r2SCAN predicts that Mg3ZnSe2Te2 [C2] has a static dielectric constant of 7.8.